Si(100)-(2×1), with one H on each dimer atom, etch step (*Si)2(*SiH)SnH + HCl(g) → (*Si)2SnHCl + *SiH2 (HCl breaking the Sn-Si dimer bond; Sn in place of the reacting Si atom), 1.18 nm² cell; HSE06-D3(BJ)//r²SCAN+rVV10 with a ωB97M-V cluster correction (remark: not checked against measurements); adsorption energy before reaction (negative if bound) -0.15 eV; reaction energy (from the separated reactants to the product) -0.66 eV
a-SiO2 slab carrying 1.4 free OH per nm² of surface, etch step (*O)3Si(OH) + HF(g) → (*O)3SiF + H2O(g) (HF replacing OH), Si site with initial Si-O bond lengths of 1.62, 1.64, 1.64 and 1.66 Å, cleavage of the 1.62 Å bond, 1.45 nm² surface cell; HSE06-D3(BJ)//r²SCAN+rVV10 with a ωB97M-V cluster correction (remark: not checked against measurements; one patch of a glass that a learned potential made; one site of one small amorphous model; the surface is metastable, as it has a lower form); adsorption energy before reaction (negative if bound) -0.36 eV
clean Si(001)-(2×1) surface, reaction H2O(g) → OH* + H* (dissociative adsorption) at neighbouring atoms of two dimers in one row (bare Ge and bare Ge), in-plane supercell area 2.36 nm²; HSE06-D3(BJ)//r²SCAN+rVV10 (remark: not checked against measurements; the adsorbed state is at another site); adsorption energy before reaction (negative if bound) -0.88 eV
clean Ge(001)-2×1, reaction AsH3(g) → AsH2* + H* (dissociative adsorption) at the two atoms of one dimer (bare Ge and bare Ge), 2.56 nm² cell; r²SCAN+rVV10 (remark: not checked against measurements); adsorption energy before reaction (negative if bound) -0.82 eV; reaction energy (from the separated reactants to the product) -1.76 eV
(0001) surface of β-Si3N4 covered by 6.0 NH2 and 6.0 NH per nm², reaction Ru(dmbd)(CO)3 → Ru(dmbd)(CO)2* + CO (neutral ligand's displacement; dmbd = 2,3-dimethylbutadiene), in-plane supercell area 1.50 nm²; ωB97M-V//r²SCAN+rVV10 (remark: not checked against measurements); adsorption energy before reaction (negative if bound) -0.61 eV; reaction energy (from the separated reactants to the separated products) 0.15 eV; reaction energy (from the separated reactants to the adsorbed products, before desorption) 0.01 eV; desorption energy of the gaseous product 0.14 eV
(0001) face of 4H-SiC with one hydrogen atom bonded to every surface silicon atom, etch step (*C)3SiH + CH3(g) → (*C)3Si• + CH4(g) (CH3• taking H), A_cell = 0.98 nm²; rev-vdW-DF2//r²SCAN+rVV10 (remark: not checked against measurements; on the hexagonally stacked one of this polytype's two terraces); adsorption energy before reaction (negative if bound) -0.11 eV; reaction energy (from the separated reactants to the separated products) -0.86 eV; reaction energy (from the separated reactants to the adsorbed products, before desorption) -0.97 eV; desorption energy of the gaseous product 0.11 eV